Calculated properties

formula	space group	system	method	density of states within about 0.4 eV of the Fermi energy [states/eV per atom]	energy relative to the unstrained structure [meV atom⁻¹]	avg. in-plane stress (+ = tension) [GPa]
YLu3Zr2P6	Amm2	-1.5% biaxial strain in the (010) plane	DFT-r2SCAN	0.247	8.514	-4.704